Computed values

DyAlCO (P63mc) by TASK (remark: 4f levels left out) => theoretical difference between the minimum direct gap and the fundamental gap with the TASK functional 0.90 eV
rock salt barium oxide (Fm-3m, No. 225) by TASK => theoretical difference between the minimum direct gap and the fundamental gap with the TASK functional 0.00 eV
In₂Si₂O₇ (indium disilicate) (C2/m, No. 12) by TASK => theoretical difference between the minimum direct gap and the fundamental gap with the TASK functional 0.00 eV
2H-SiC (P63mc) by TASK => theoretical difference between the minimum direct gap and the fundamental gap with the TASK functional 2.03 eV
SrAl₂O₄ (strontium aluminate) (P2₁, No. 4) by TASK => theoretical difference between the minimum direct gap and the fundamental gap with the TASK functional 0.08 eV
BaCuScTe₃ (Cmcm, No. 63) by TASK => theoretical difference between the minimum direct gap and the fundamental gap with the TASK functional 0.24 eV
CuScS₂ (P3m1, No. 156) by TASK => theoretical difference between the minimum direct gap and the fundamental gap with the TASK functional 0.60 eV
CuScSeS (C2/m) by TASK => theoretical difference between the minimum direct gap and the fundamental gap with the TASK functional 0.08 eV